DFT results

[EAM (force field)] rhombohedral WMo6 [R-3, #148]: C44 = 136.8 GPa, νH = 0.298, speed of sound (longitudinal, polycrystalline) = 6.258 km s⁻¹, speed of sound (shear waves, polycrystal) = 3.358 km s⁻¹, Debye temperature derived from elastic moduli = 445.9 K
[HSE03] rhombohedral ordered In0.5Ga0.5Se [R3m, #160], free-standing 2D crystal, 4 monolayers (remark: doubtful): electron affinity (EA) = 4.71 eV
[DFT-PBE] trigonal ordered W0.5Mo0.5N [P3m1, #156], (11-20) surface plane, 7.3 Å thick film: density of states N(E) averaged over approximately EF ± 0.2 eV = 0.462 states/eV per atom
[HSEsol] monoclinic SnGeSi [C2/m, #12], (100) surface plane, H-passivated thin film, t = 18.6 Å: electron affinity (EA) = 3.88 eV